Computed values

Crystal & Space group & Case & Functional & Remark & Result \\
\hline
barium ruthenium iron oxide (Ba$_2$RuFeO$_6$) & Fm$\bar{3}$m & manganese incorporated on the iron sublattice, 1 in 4 & DFT (r2SCAN) & not the ground state & N(E) within ~0.4 eV of E$_F$ 0.153 states/eV per atom; spin polarization near the Fermi level 8.05 %; total magnetic moment per cell 30.14 Bohr magnetons; largest local spin magnetic moment μ$_{spin}$ 4.001 Bohr magnetons \\
SbVS4 & C2/m & - & PET-OMat-S (machine-learned potential) & doubtful: it includes the strain energy of another functional's geometry & heat of formation -0.45 eV per atom \\
Sr2MgPd3Ge4 & P-4m2 & neutral Mg-on-Ge antisite (site 1 of 3), 30-atom cell & hybrid DFT (HSE06) & - & N(E) within ~0.4 eV of E$_F$ 0.380 states/eV per atom \\
cubic Laves phase TiCo$_2$ & - & germanium incorporated on the titanium sublattice, 1 in 8 & DFT-PBEsol & - & N(E) within ~0.4 eV of E$_F$ 1.391 states/eV per atom; spin polarization near the Fermi level -6.11 %; total magnetic moment per cell 1.994 Bohr magnetons; largest local spin magnetic moment μ$_{spin}$ 0.202 Bohr magnetons \\
Sc-Zr compound Sc$_4$Zr$_5$ & I4/mmm & hafnium incorporated on the zirconium sublattice (next to 4 Sc and 8 Zr), 1 in 15 & hybrid DFT (HSE06) & - & N(E) within ~0.4 eV of E$_F$ 1.002 states/eV per atom \\
Nb-W compound Nb$_2$W & I4/mmm & (001) slab, 9.7 Å film & SG4 & - & work function φ 3.79 eV \\
MgCdSSe & P4/mmm & - & PET-MAD-S 1.6 (machine-learned potential) & - & cell volume per atom 20.6 Å^3/atom \\
TmPt3 & Pm-3m & (111) surface, 4.7 Å film & LDA (VWN) & doubtful & N(E) within ~0.2 eV of E$_F$ 4.401 states/eV per atom \\